DFT results

We ran r²SCAN + spin-orbit coupling on conduction electrons in β-MgMoO₄ and found that its thermoelectric power at 900 K and a carrier density of 1e+18 cm⁻³ is -815 μV/K, its thermoelectric power at 900 K and a carrier density of 1e+19 cm⁻³ is -617 μV/K, its thermoelectric power at 900 K and a carrier density of 1e+20 cm⁻³ is -419 μV/K and its thermoelectric power at 900 K and a carrier density of 1e+21 cm⁻³ is -224 μV/K.